Computed values

LaYRh2Ge4 in #12, neutral missing rhodium atom, cell size N_atoms = 32 by HSE → density of states within about 0.4 eV of the Fermi level 0.309 states/eV per atom
YPd5Al in #123 by optPBE-vdW → density of states within about 0.4 eV of the Fermi level 0.391 states/eV per atom
Y2PdCuAl4 in #38, zinc substitutional on aluminum (12-fold site), 1 in every 16 substituted by GGA-PBEsol → density of states within about 0.4 eV of the Fermi level 0.387 states/eV per atom
Ti3Ir2Pd in #123 by LDA → density of states within about 0.4 eV of the Fermi level 1.093 states/eV per atom
PtNi4CuAl6 in #99, neutral missing nickel atom (site 1 of 4), cell size N_atoms = 24 by GGA-PBEsol → density of states within about 0.4 eV of the Fermi level 0.358 states/eV per atom
Ni3Cu2Ga in P-3m1, Ag substituting for Cu, 1 in 12 by r²SCAN → density of states within about 0.4 eV of the Fermi level 0.482 states/eV per atom
cubic BaMoO3, hafnium substitutional on molybdenum, 1 in every 8 substituted by r2SCAN+SOC → density of states within about 0.4 eV of the Fermi level 0.378 states/eV per atom
MnCo2Sn in Fm-3m, Pt substituting for Sn, 1 in 8 by r2SCAN+rVV10 → density of states within about 0.4 eV of the Fermi level 0.466 states/eV per atom, spin polarisation near the Fermi level 0.25 %, net spin moment of the cell 46.07 μB, largest spin moment on one atom 3.499 μB
Ru2Pt5AgAl7 in #8 by MS1 → density of states within about 0.4 eV of the Fermi level 0.518 states/eV per atom
La4Cu8Ge2SbP5 in Fmm2 by GGA-PBEsol → density of states within about 0.4 eV of the Fermi level 0.207 states/eV per atom, energy of mixing from La2Cu4GeSb3 and La2Cu4GeP3 in the P-4m2 structure 4.859 meV/atom
NbW3Se6Te2 in #6, tantalum substitutional on tungsten (site 1 of 3), 1 in every 6 substituted by HSE → density of states within about 0.4 eV of the Fermi level 0.316 states/eV per atom
NiTeO in #129 by HISS (remark: doubtful: it relaxed to a cell whose proportions differ from the given one's by over 8%) → density of states within about 0.4 eV of the Fermi level 0.106 states/eV per atom
Ni3S4 (trinickel tetrasulfide) in #227 by GGA-PBEsol → density of states within about 0.4 eV of the Fermi level 0.607 states/eV per atom
Mg8AuAl2 in #71 by r²SCAN → density of states within about 0.4 eV of the Fermi level 0.312 states/eV per atom
Hf3WO8 in #3, neutral missing oxygen atom (site 1 of 4), cell size N_atoms = 24 by r2SCAN+D3(BJ)-ATM → density of states within about 0.4 eV of the Fermi level 0.312 states/eV per atom
Ta2Ir2Au in P4/mbm, neutral Au vacancy, 30-atom cell by GGA-PBEsol → density of states within about 0.4 eV of the Fermi level 0.618 states/eV per atom
La2CuO4 in Cmce, Pb substituting for La, 1 in 8 by r2SCAN+SOC (remark: doubtful: the average over energy may be far from the value at the Fermi level itself, and can even change the other way) → density of states within about 0.4 eV of the Fermi level 0.150 states/eV per atom
Ta2MoN3 in #187, neutral missing nitrogen atom (next to 6 Ta), cell size N_atoms = 24 by BEEF-vdW → density of states within about 0.4 eV of the Fermi level 0.397 states/eV per atom
Ti2AlC MAX phase in P63/mmc, Mo substituting for Al, 1 in 8 by HSE → density of states within about 0.4 eV of the Fermi level 0.408 states/eV per atom
W2RuCuAl4 in #25 by HSE → density of states within about 0.4 eV of the Fermi level 0.358 states/eV per atom
Pd5Ag7Sn3Sb in #6 by GGA-PBEsol → density of states within about 0.4 eV of the Fermi level 0.381 states/eV per atom
Sc2S in P63mc by HISS → density of states within about 0.4 eV of the Fermi level 0.720 states/eV per atom
Ni2AuInSb in #156, neutral nickel interstitial, cell size N_atoms = 45 by GGA-PBEsol → density of states within about 0.4 eV of the Fermi level 0.452 states/eV per atom
Hf2InTe4 in #10, niobium substitutional on hafnium (site 1 of 2), 1 in every 8 substituted by r²SCAN → density of states within about 0.4 eV of the Fermi level 0.349 states/eV per atom